DFT results

1. 4H-SiC (space group P63mc), Al on Si's site next to F on C's site, 4H polytype, charge +1, spin 1/2, on the hexagonal site of Si and the quasi-cubic site of C, about Cs symmetry, nucleus: Si with 3 C at 1.83 to 1.85 Å, with the most spin, mean of 2 alike: r2SCAN on HSE06 geometries (remark: this charge is never the stable one; the isotropic part lacks core polarization) A_iso(²⁹Si) -153 MHz, anisotropic HF interaction constant b for ²⁹Si (defined by A∥ = a + 2b) -34.1 MHz
2. diamond cubic Si (space group Fd3̄m), pair made of a Ge substitutional and a Te substitutional, charge +1, spin 1/2, about C3v symmetry, nucleus: Si with 3 Si at 2.33 to 2.34 Å and 1 Te at 2.64 Å, 4.39 Å from the atom with the most spin, mean of 3 alike: r2SCAN on HSE06 geometries (remark: probably depends on the cell's size; sensitive to the k-mesh; the isotropic part lacks core polarization) A_iso(²⁹Si) -15.7 MHz, anisotropic HF interaction constant b for ²⁹Si (defined by A∥ = a + 2b) -9.45 MHz